According to DFT (PBEsol), Ca2TiCrO6 [P4/mmm] has an E_form of -2.85 eV atom⁻¹.
According to r2SCAN meta-GGA, orthorhombic ZrPbO3 [Amm2, #38] (+1.6% biaxial strain in the (001) plane) has a harmonic mean of the directional hole effective masses of 0.636 m₀ and a half-trace of the in-plane stress tensor (compression negative) of 4.204 GPa.
At the DFT (PBE) level, orthorhombic Al2Mg3Pd3 [Pmm2, #25] shows a crystallographic density Dx of 5.617 g/cm3, a nearest-neighbor distance averaged over all atoms of 2.742 angstrom, a cell parameter a of 4.323 angstrom, a lattice parameter b of 5.936 angstrom, a c-axis lattice parameter of 5.139 angstrom and an average distance from the Mg site to its 12 nearest neighbors of 2.872 angstrom.
According to PBE+D3(BJ), wurtzite ZnS has a lowest zone-center optical phonon frequency (negative if imaginary) of 78.22 cm⁻¹.
At the DFT (PBEsol) level, rhombohedral AlGaSc2O6 [R3, #146] shows a harmonic mean of the directional hole effective masses of 1.868 m₀.
At the r2SCAN+rVV10 level, trigonal MgGe2ZrO5 [P3m1, #156] shows a crystallographic density Dx of 4.163 g/cm3, a nearest-neighbor distance averaged over all atoms of 2.018 angstrom, a cell parameter a of 3.206 angstrom and an average distance from the Zr site to its 6 nearest neighbors of 2.095 angstrom.
According to PET-OMAD-S+D3(BJ) (machine-learned potential), monoclinic ordered WS1.25Se0.75 [Pm, #6] (-0.5% biaxial strain in the (001) plane) has an atomic volume of 17.3 Å^3/atom.
According to SevenNet-0 (machine-learned potential), cubic ordered Sc0.25Ga0.75N [Pm-3m, #221] has a modulus of rigidity (Hill average) of 122.6 GPa, a Young's modulus E in the Hill approximation of 310.5 GPa, a C11 of 348.6 GPa, a C12 of 158.2 GPa, a C44 of 145.1 GPa and a Poisson's ratio (Hill) of 0.267.
According to DFT (PBEsol), tetragonal Sc2La2GeSi [I4mm, #107] has an atomic volume of 24.6 Å^3/atom.
According to DFT (PBEsol), orthorhombic Co4WTi [Pmma, #51] has an atomic volume of 11.7 Å^3/atom.
According to PET-OMat-S (machine-learned potential), orthorhombic MnGeO4 [Cmmm, #65] (remark: not the ground state) has an atomic volume of 9.7 Å^3/atom.
According to DFT-LDA, rhombohedral Pt2CsSe3 [R-3m, #166] (-1% biaxial strain in the (10-10) plane) (remark: doubtful) has an electron effective mass of 0.34 m₀.